Relaxed structures from a DFT study of TaCl5 adsorbed on bare θ-TaN(0001), ending in Ta

They can include metastable forms and reference structures, such as a clean host or a free molecule. Learned potentials proposed many of the starting structures, and made any amorphous part.

A slab (Cl5N36Ta49), relaxed in r2SCAN+rVV10 with the first 36 atoms held:
90
Lattice="10.1499 0 0 -5.0749 8.79 0 0 0 30" pbc="T T F"
Ta 0 0 5
Ta 5.075 0 5
Ta 2.537 1.465 5
Ta 7.612 1.465 5
Ta 0 2.93 5
Ta 5.075 2.93 5
Ta -2.537 4.395 5
Ta 2.537 4.395 5
Ta 0 5.86 5
Ta 5.075 5.86 5
Ta -2.537 7.325 5
Ta 2.537 7.325 5
N 3.383 0 6.44
N 8.458 0 6.44
N 0.846 1.465 6.44
N 5.921 1.465 6.44
N -1.692 2.93 6.44
N 3.383 2.93 6.44
N 0.846 4.395 6.44
N 5.921 4.395 6.44
N -1.692 5.86 6.44
N 3.383 5.86 6.44
N -4.229 7.325 6.44
N 0.846 7.325 6.44
Ta 0 0 7.88
Ta 5.075 0 7.88
Ta 2.537 1.465 7.88
Ta 7.612 1.465 7.88
Ta 0 2.93 7.88
Ta 5.075 2.93 7.88
Ta -2.537 4.395 7.88
Ta 2.537 4.395 7.88
Ta 0 5.86 7.88
Ta 5.075 5.86 7.88
Ta -2.537 7.325 7.88
Ta 2.537 7.325 7.88
N 3.383 0.002 9.32
N 8.454 -0.001 9.316
N 0.849 1.465 9.322
N 5.918 1.467 9.326
N -1.692 2.931 9.323
N 3.384 2.932 9.329
N 0.848 4.392 9.324
N 5.921 4.392 9.328
N -1.694 5.855 9.321
N 3.38 5.856 9.324
N 0.845 7.326 9.318
N 5.921 7.322 9.317
Ta 5.075 0.003 10.765
Ta 2.542 1.467 10.774
Ta 7.61 1.466 10.765
Ta 0 2.928 10.768
Ta 5.076 2.929 10.787
Ta 2.535 4.394 10.783
Ta 7.609 4.393 10.778
Ta -0.002 5.855 10.76
Ta 5.072 5.859 10.764
Ta -2.534 7.321 10.759
Ta 2.532 7.323 10.761
Ta -5.074 8.789 10.752
N 8.461 0.001 12.168
N 5.938 1.439 12.202
N 0.845 1.458 12.179
N -1.685 2.932 12.189
N 3.371 2.94 12.208
N 0.838 4.387 12.194
N 5.93 4.404 12.22
N -1.696 5.859 12.183
N 3.344 5.857 12.194
N -4.208 7.344 12.155
N 0.836 7.321 12.171
N -1.698 8.783 12.185
Ta 10.133 0.003 13.614
Ta 7.684 1.442 13.624
Ta -0.018 5.888 13.614
Ta 5.077 5.907 13.602
Ta -2.574 7.349 13.634
Ta 2.514 7.345 13.631
Ta -0.043 8.723 13.642
Ta 2.512 1.44 13.669
Ta 0.005 2.948 13.655
Ta 5.114 2.942 13.691
Ta 2.536 4.34 13.695
Ta -2.483 4.411 13.729
Cl 5.999 1.311 15.472
Cl 1.604 2.837 15.597
Cl 3.388 5.976 15.572
Ta 5.462 4.485 15.896
Cl -2.402 4.38 16.342
Cl 4.231 3.564 17.663

A slab (Cl5N36Ta49), relaxed in r2SCAN+rVV10 with the first 36 atoms held:
90
Lattice="10.1499 0 0 -5.0749 8.79 0 0 0 30" pbc="T T F"
Ta 0 0 5
Ta 5.075 0 5
Ta 2.537 1.465 5
Ta 7.612 1.465 5
Ta 0 2.93 5
Ta 5.075 2.93 5
Ta -2.537 4.395 5
Ta 2.537 4.395 5
Ta 0 5.86 5
Ta 5.075 5.86 5
Ta -2.537 7.325 5
Ta 2.537 7.325 5
N 3.383 0 6.44
N 8.458 0 6.44
N 0.846 1.465 6.44
N 5.921 1.465 6.44
N -1.692 2.93 6.44
N 3.383 2.93 6.44
N 0.846 4.395 6.44
N 5.921 4.395 6.44
N -1.692 5.86 6.44
N 3.383 5.86 6.44
N -4.229 7.325 6.44
N 0.846 7.325 6.44
Ta 0 0 7.88
Ta 5.075 0 7.88
Ta 2.537 1.465 7.88
Ta 7.612 1.465 7.88
Ta 0 2.93 7.88
Ta 5.075 2.93 7.88
Ta -2.537 4.395 7.88
Ta 2.537 4.395 7.88
Ta 0 5.86 7.88
Ta 5.075 5.86 7.88
Ta -2.537 7.325 7.88
Ta 2.537 7.325 7.88
N 3.381 0.002 9.32
N 8.458 0.001 9.323
N 0.844 1.466 9.327
N 5.923 1.465 9.326
N -1.691 2.929 9.333
N 3.383 2.93 9.32
N 0.844 4.392 9.328
N 5.927 4.392 9.324
N -1.694 5.855 9.324
N 3.381 5.859 9.32
N 0.844 7.324 9.319
N 5.919 7.326 9.321
Ta 5.072 0.001 10.761
Ta 2.535 1.466 10.765
Ta 7.611 1.464 10.776
Ta 0.003 2.93 10.782
Ta 5.078 2.931 10.765
Ta 2.535 4.396 10.765
Ta 7.616 4.387 10.786
Ta -0.006 5.859 10.765
Ta 5.076 5.856 10.758
Ta -2.541 7.323 10.759
Ta 2.535 7.326 10.759
Ta 5.075 8.788 10.77
N 0.855 1.444 12.202
N 5.888 1.464 12.195
N -1.684 2.927 12.236
N 3.386 2.936 12.179
N 0.856 4.425 12.2
N 5.928 4.395 12.192
N -1.699 5.859 12.19
N 3.389 5.865 12.175
N 0.839 7.325 12.173
N 5.918 7.316 12.182
N -1.699 8.783 12.174
N 3.395 8.775 12.181
Ta 2.576 1.451 13.632
Ta 5.023 2.966 13.631
Ta 2.618 4.412 13.646
Ta -0.011 5.921 13.631
Ta 5.079 5.868 13.627
Ta -2.546 7.313 13.622
Ta 2.548 7.319 13.623
Ta -0.049 8.727 13.64
Ta 7.6 1.447 13.657
Ta 0.034 2.947 13.663
Ta -2.546 4.418 13.747
Ta 5.041 8.749 13.653
Cl 5.766 1.463 15.476
Cl 0.934 4.561 15.489
Cl 0.918 1.331 15.581
Ta 8.725 2.265 15.925
Cl 7.656 4.306 16.34
Cl 8.524 0.594 17.558

A slab (Cl5N36Ta49), relaxed in r2SCAN+rVV10 with the first 36 atoms held:
90
Lattice="10.1499 0 0 -5.0749 8.79 0 0 0 30" pbc="T T F"
Ta 0 0 5
Ta 5.075 0 5
Ta 2.537 1.465 5
Ta 7.612 1.465 5
Ta 0 2.93 5
Ta 5.075 2.93 5
Ta -2.537 4.395 5
Ta 2.537 4.395 5
Ta 0 5.86 5
Ta 5.075 5.86 5
Ta -2.537 7.325 5
Ta 2.537 7.325 5
N 3.383 0 6.44
N 8.458 0 6.44
N 0.846 1.465 6.44
N 5.921 1.465 6.44
N -1.692 2.93 6.44
N 3.383 2.93 6.44
N 0.846 4.395 6.44
N 5.921 4.395 6.44
N -1.692 5.86 6.44
N 3.383 5.86 6.44
N -4.229 7.325 6.44
N 0.846 7.325 6.44
Ta 0 0 7.88
Ta 5.075 0 7.88
Ta 2.537 1.465 7.88
Ta 7.612 1.465 7.88
Ta 0 2.93 7.88
Ta 5.075 2.93 7.88
Ta -2.537 4.395 7.88
Ta 2.537 4.395 7.88
Ta 0 5.86 7.88
Ta 5.075 5.86 7.88
Ta -2.537 7.325 7.88
Ta 2.537 7.325 7.88
N 3.383 0 9.322
N 0.844 1.467 9.321
N 5.921 1.466 9.321
N -1.692 2.932 9.331
N 3.384 2.93 9.326
N 0.843 4.394 9.325
N 5.924 4.393 9.324
N -1.691 5.856 9.329
N 3.382 5.859 9.327
N -4.228 7.325 9.32
N 0.846 7.322 9.325
N 3.379 8.789 9.324
Ta 10.143 0.003 10.756
Ta 2.538 1.469 10.763
Ta 7.612 1.463 10.768
Ta -0.002 2.931 10.771
Ta 5.079 2.927 10.767
Ta -2.535 4.393 10.783
Ta 2.538 4.393 10.77
Ta -0.002 5.86 10.774
Ta 5.078 5.861 10.762
Ta -2.537 7.324 10.763
Ta 2.536 7.321 10.775
Ta -0.001 8.787 10.761
N 3.382 0.002 12.18
N 0.839 1.453 12.181
N 5.915 1.459 12.182
N 3.398 2.918 12.197
N 8.46 2.923 12.222
N 0.823 4.396 12.183
N 5.928 4.374 12.179
N -1.689 5.861 12.23
N 3.375 5.863 12.207
N 0.848 7.327 12.19
N -4.218 7.364 12.152
N 3.376 8.78 12.189
Ta 5.084 0.037 13.617
Ta 2.506 1.424 13.643
Ta 7.566 1.415 13.639
Ta 0.025 2.882 13.648
Ta 5.087 2.959 13.645
Ta 2.474 4.408 13.636
Ta 0.07 5.858 13.645
Ta 5.093 5.88 13.61
Ta -2.534 7.383 13.642
Ta -5.05 8.752 13.614
Ta 7.576 4.398 13.697
Ta 2.516 7.338 13.731
Cl 8.459 2.819 15.488
Cl -1.669 5.972 15.476
Cl 3.415 2.955 15.569
Ta 3.822 5.503 15.893
Cl 2.703 7.489 16.359
Cl 5.343 4.966 17.576

A slab (Cl5N36Ta49), relaxed in rev-vdW-DF2 with the first 36 atoms held:
90
Lattice="10.1844 0 0 -5.0922 8.8199 0 0 0 30.102" pbc="T T F"
Ta 0 0 5.017
Ta 5.092 0 5.017
Ta 2.546 1.47 5.017
Ta 7.638 1.47 5.017
Ta 0 2.94 5.017
Ta 5.092 2.94 5.017
Ta -2.546 4.41 5.017
Ta 2.546 4.41 5.017
Ta 0 5.88 5.017
Ta 5.092 5.88 5.017
Ta -2.546 7.35 5.017
Ta 2.546 7.35 5.017
N 3.394 0 6.462
N 8.487 0 6.462
N 0.849 1.47 6.462
N 5.941 1.47 6.462
N -1.698 2.94 6.462
N 3.395 2.94 6.462
N 0.849 4.41 6.462
N 5.941 4.41 6.462
N -1.698 5.88 6.462
N 3.394 5.88 6.462
N -4.243 7.35 6.462
N 0.849 7.35 6.462
Ta 0 0 7.907
Ta 5.092 0 7.907
Ta 2.546 1.47 7.907
Ta 7.638 1.47 7.907
Ta 0 2.94 7.907
Ta 5.092 2.94 7.907
Ta -2.546 4.41 7.907
Ta 2.546 4.41 7.907
Ta 0 5.88 7.907
Ta 5.092 5.88 7.907
Ta -2.546 7.35 7.907
Ta 2.546 7.35 7.907
N 3.394 0.003 9.352
N 0.849 1.472 9.359
N 5.944 1.47 9.352
N -1.697 2.939 9.359
N 3.392 2.94 9.357
N 0.85 4.406 9.359
N 5.943 4.409 9.352
N -1.697 5.88 9.354
N 3.393 5.876 9.352
N 0.846 7.346 9.351
N 5.938 7.353 9.351
N 3.395 8.819 9.354
Ta -0.001 0.003 10.805
Ta 5.091 0.003 10.796
Ta 2.546 1.472 10.813
Ta 7.641 1.467 10.807
Ta -0.002 2.939 10.816
Ta 5.09 2.94 10.802
Ta -2.545 4.412 10.807
Ta 2.545 4.407 10.814
Ta 0 5.875 10.805
Ta 5.09 5.877 10.797
Ta 2.545 7.343 10.797
Ta -2.548 7.356 10.796
N 0.857 1.479 12.249
N 5.95 1.466 12.219
N 3.397 2.941 12.244
N 8.448 2.94 12.232
N 0.858 4.4 12.249
N 5.949 4.41 12.219
N -1.705 5.896 12.219
N 3.402 5.88 12.22
N 0.843 7.349 12.209
N 5.934 7.349 12.21
N -1.686 8.815 12.218
N 3.389 8.803 12.219
Ta 7.616 1.446 13.71
Ta 2.575 1.491 13.742
Ta 0.006 2.945 13.699
Ta 5.155 2.937 13.665
Ta 7.617 4.432 13.709
Ta -0.032 5.923 13.688
Ta 5.104 5.901 13.664
Ta 2.527 7.316 13.668
Ta -2.565 7.377 13.665
Ta 0.014 8.798 13.664
Ta 5.061 8.775 13.69
Ta 2.572 4.385 13.755
Cl 9.327 1.303 15.695
Cl -0.865 4.566 15.68
Ta 1.372 2.887 16.092
Cl 2.671 0.952 16.312
Cl 2.619 4.859 16.323
Cl 0.512 2.898 18.31

A slab (Cl5N36Ta49), relaxed in vdW-DF2 with the first 36 atoms held:
90
Lattice="10.427 0 0 -5.2135 9.03 0 0 0 30.819" pbc="T T F"
Ta 0 0 5.137
Ta 5.214 0 5.137
Ta 2.606 1.505 5.137
Ta 7.82 1.505 5.137
Ta 0 3.01 5.137
Ta 5.214 3.01 5.137
Ta -2.606 4.515 5.137
Ta 2.606 4.515 5.137
Ta 0 6.02 5.137
Ta 5.213 6.02 5.137
Ta -2.606 7.525 5.137
Ta 2.606 7.525 5.137
N 3.475 0 6.616
N 8.689 0 6.616
N 0.869 1.505 6.616
N 6.083 1.505 6.616
N -1.738 3.01 6.616
N 3.475 3.01 6.616
N 0.869 4.515 6.616
N 6.083 4.515 6.616
N -1.738 6.02 6.616
N 3.475 6.02 6.616
N -4.345 7.525 6.616
N 0.869 7.525 6.616
Ta 0 0 8.095
Ta 5.214 0 8.095
Ta 2.606 1.505 8.095
Ta 7.82 1.505 8.095
Ta 0 3.01 8.095
Ta 5.214 3.01 8.095
Ta -2.606 4.515 8.095
Ta 2.606 4.515 8.095
Ta 0 6.02 8.095
Ta 5.213 6.02 8.095
Ta -2.606 7.525 8.095
Ta 2.606 7.525 8.095
N 3.474 0.002 9.572
N 8.691 0 9.577
N 0.867 1.51 9.587
N 6.085 1.505 9.573
N -1.734 3.009 9.587
N 3.472 3.009 9.576
N 0.867 4.508 9.587
N 6.085 4.513 9.573
N -1.735 6.018 9.577
N 3.474 6.016 9.572
N 0.866 7.521 9.571
N 6.079 7.528 9.571
Ta 5.212 0.003 11.048
Ta 5.212 6.016 11.048
Ta -2.607 7.528 11.048
Ta 2.607 7.521 11.049
Ta -0.001 0.007 11.067
Ta 2.605 1.508 11.068
Ta 7.826 1.505 11.068
Ta 0 3.009 11.105
Ta 5.21 3.009 11.055
Ta -2.602 4.513 11.068
Ta 2.604 4.51 11.068
Ta 0 6.011 11.067
N 6.089 1.502 12.495
N 3.476 3.01 12.525
N 8.659 3.009 12.546
N 6.089 4.512 12.495
N -1.742 6.03 12.502
N 3.484 6.029 12.488
N 0.861 7.525 12.488
N 6.074 7.524 12.487
N -1.728 9.015 12.488
N 3.473 9.015 12.501
N 0.884 1.518 12.557
N 0.884 4.5 12.556
Ta 7.769 1.489 14.042
Ta 5.274 3.008 13.989
Ta 7.772 4.526 14.04
Ta 5.223 6.047 13.981
Ta -0.029 6.068 14.028
Ta 2.572 7.489 13.979
Ta -2.645 7.554 13.976
Ta 0.009 9.001 13.982
Ta 5.185 8.978 14.031
Ta 2.644 1.503 14.056
Ta 2.644 4.517 14.058
Ta 0.073 3.014 14.167
Cl 9.345 1.265 16.066
Cl -1.064 4.741 16.064
Ta 1.906 2.993 16.505
Cl 2.976 0.873 16.726
Cl 2.93 5.131 16.734
Cl 0.639 2.967 18.518

A slab (Cl5N36Ta49), relaxed in rev-vdW-DF2 with the first 36 atoms held:
90
Lattice="10.1844 0 0 -5.0922 8.8199 0 0 0 30.102" pbc="T T F"
Ta 0 0 5.017
Ta 5.092 0 5.017
Ta 2.546 1.47 5.017
Ta 7.638 1.47 5.017
Ta 0 2.94 5.017
Ta 5.092 2.94 5.017
Ta -2.546 4.41 5.017
Ta 2.546 4.41 5.017
Ta 0 5.88 5.017
Ta 5.092 5.88 5.017
Ta -2.546 7.35 5.017
Ta 2.546 7.35 5.017
N 3.394 0 6.462
N 8.487 0 6.462
N 0.849 1.47 6.462
N 5.941 1.47 6.462
N -1.698 2.94 6.462
N 3.395 2.94 6.462
N 0.849 4.41 6.462
N 5.941 4.41 6.462
N -1.698 5.88 6.462
N 3.394 5.88 6.462
N -4.243 7.35 6.462
N 0.849 7.35 6.462
Ta 0 0 7.907
Ta 5.092 0 7.907
Ta 2.546 1.47 7.907
Ta 7.638 1.47 7.907
Ta 0 2.94 7.907
Ta 5.092 2.94 7.907
Ta -2.546 4.41 7.907
Ta 2.546 4.41 7.907
Ta 0 5.88 7.907
Ta 5.092 5.88 7.907
Ta -2.546 7.35 7.907
Ta 2.546 7.35 7.907
N 3.394 0 9.354
N 0.847 1.472 9.353
N 5.941 1.471 9.353
N -1.697 2.942 9.362
N 3.396 2.941 9.358
N 0.847 4.41 9.356
N 5.944 4.409 9.355
N -1.697 5.877 9.361
N 3.395 5.879 9.36
N -4.243 7.35 9.352
N 0.849 7.348 9.357
N 3.391 8.819 9.355
Ta 10.178 0.003 10.793
Ta 2.547 1.474 10.8
Ta 7.638 1.469 10.804
Ta -0.001 2.941 10.807
Ta 5.096 2.938 10.802
Ta -2.543 4.409 10.818
Ta 2.547 4.408 10.806
Ta -0.002 5.881 10.81
Ta 5.095 5.881 10.8
Ta -2.546 7.349 10.799
Ta 2.544 7.346 10.81
Ta -0.001 8.817 10.798
N 3.394 0.004 12.222
N 0.842 1.458 12.223
N 5.935 1.466 12.224
N 3.409 2.929 12.234
N 0.826 4.411 12.227
N 5.949 4.391 12.222
N -4.232 7.388 12.196
N 0.851 7.352 12.232
N 3.387 8.81 12.23
N 8.488 2.934 12.258
N -1.695 5.881 12.268
N 3.386 5.883 12.251
Ta 5.1 0.036 13.662
Ta 2.515 1.432 13.688
Ta 7.594 1.422 13.68
Ta 0.023 2.893 13.69
Ta 5.106 2.969 13.685
Ta 2.487 4.421 13.684
Ta 7.603 4.412 13.736
Ta 0.067 5.877 13.689
Ta 5.105 5.9 13.663
Ta -2.544 7.408 13.685
Ta -5.068 8.782 13.659
Ta 2.526 7.364 13.768
Cl 8.489 2.826 15.54
Cl -1.68 5.992 15.528
Cl 3.435 2.945 15.612
Ta 3.791 5.543 15.949
Cl 2.663 7.537 16.393
Cl 5.329 4.967 17.616

A slab (Cl5N36Ta49), relaxed in vdW-DF2 with the first 36 atoms held:
90
Lattice="10.427 0 0 -5.2135 9.03 0 0 0 30.819" pbc="T T F"
Ta 0 0 5.137
Ta 5.214 0 5.137
Ta 2.606 1.505 5.137
Ta 7.82 1.505 5.137
Ta 0 3.01 5.137
Ta 5.214 3.01 5.137
Ta -2.606 4.515 5.137
Ta 2.606 4.515 5.137
Ta 0 6.02 5.137
Ta 5.213 6.02 5.137
Ta -2.606 7.525 5.137
Ta 2.606 7.525 5.137
N 3.475 0 6.616
N 8.689 0 6.616
N 0.869 1.505 6.616
N 6.083 1.505 6.616
N -1.738 3.01 6.616
N 3.475 3.01 6.616
N 0.869 4.515 6.616
N 6.083 4.515 6.616
N -1.738 6.02 6.616
N 3.475 6.02 6.616
N -4.345 7.525 6.616
N 0.869 7.525 6.616
Ta 0 0 8.095
Ta 5.214 0 8.095
Ta 2.606 1.505 8.095
Ta 7.82 1.505 8.095
Ta 0 3.01 8.095
Ta 5.214 3.01 8.095
Ta -2.606 4.515 8.095
Ta 2.606 4.515 8.095
Ta 0 6.02 8.095
Ta 5.213 6.02 8.095
Ta -2.606 7.525 8.095
Ta 2.606 7.525 8.095
N 3.474 0 9.576
N 0.867 1.508 9.575
N 6.082 1.505 9.575
N -1.737 3.012 9.585
N 3.477 3.011 9.582
N 0.867 4.514 9.58
N 6.085 4.513 9.579
N -1.738 6.016 9.584
N 3.476 6.018 9.584
N -4.345 7.524 9.575
N 0.868 7.522 9.58
N 3.472 9.029 9.577
Ta 10.42 0.004 11.048
Ta 2.608 1.51 11.057
Ta 7.82 1.504 11.06
Ta -0.001 3.013 11.065
Ta 5.218 3.007 11.061
Ta -2.604 4.513 11.079
Ta 2.61 4.513 11.068
Ta -0.003 6.02 11.069
Ta 5.216 6.02 11.061
Ta -2.609 7.523 11.057
Ta 2.605 7.519 11.068
Ta -0.003 9.025 11.053
N 3.468 0 12.504
N 0.864 1.497 12.505
N 6.08 1.496 12.505
N 3.492 2.999 12.525
N 8.691 3.003 12.55
N 0.85 4.52 12.514
N 6.092 4.492 12.513
N 3.467 6.021 12.545
N 0.873 7.522 12.513
N -4.335 7.564 12.479
N 3.462 9.02 12.512
N -1.741 6.02 12.56
Ta 5.226 0.036 13.982
Ta 7.77 1.443 14.01
Ta 2.568 1.451 14.017
Ta 0.032 2.959 14.023
Ta 5.238 3.032 14.017
Ta 2.538 4.531 14.03
Ta 0.075 6.014 14.021
Ta 5.219 6.041 14.013
Ta -2.611 7.593 14.017
Ta -5.186 8.993 13.978
Ta 7.771 4.516 14.071
Ta 2.581 7.548 14.101
Cl 8.698 2.877 15.937
Cl -1.715 6.145 15.926
Cl 3.534 2.95 16.018
Ta 3.879 5.676 16.346
Cl 2.73 7.697 16.846
Cl 5.426 5.035 18.045
